DFT results

low-density a-InGaZnO4 (ρ = 4.75 g/cm³), In atom (with a share of the trapped electrons; neighbours O at 2.28 and 2.30 Å; nearest metal Zn at 3.39 Å; 3.65 Å from the defect) at an O vacancy holding one H (charge -1; as H on metal; the missing O was bonded to 2 In and 1 Ga; nearest metals Ga at 1.6 Å, In at 2.3 Å, Ga at 3.3 Å, In at 3.6 Å and In at 3.7 Å) / r2SCAN ΔSCF (remark: not checked against measurements; a learned potential made the glass; metals trap two of the electrons, and in HSE06 such forms are almost never as stable as charge +1; without the cell's charged background, about 0.2 eV higher per unit of positive charge) / XPS chemical shift ΔE_b of the In 3d level relative to its mean in the defect-free film: -0.11 eV
α-cristobalite SiO2(101) with 4.9 single silanols per nm², etch step (*O)3Ge(OH) + HCl(g) → (*O)3GeCl + H2O(g) (HCl replacing OH; Ge in place of the reacting Si atom), 1.63 nm² cell / r2SCAN+rVV10 / Δμ per cell along the outward normal (final minus initial surface, any gaseous product removed): 0.12 e Å